ordered W0.25Mo0.75N (space group P6_3mc, no. 186), -1% biaxial strain parallel to (0001) by r²SCAN → relative change in the (0001) interplanar spacing 0.625 %
alpha-quartz silica, +1% biaxial strain parallel to (0001) by GGA-PBE → relative change in the (0001) interplanar spacing -0.218 %
NiCo2SiGe (space group P-6m2), +3% biaxial strain in the (0001) plane by GGA-PBE → relative change in the (0001) interplanar spacing -1.671 %
ordered Mg0.5Zn0.5O (space group P3m1, no. 156), -1% biaxial strain parallel to (0001) by GGA-PBEsol → relative change in the (0001) interplanar spacing 1.095 %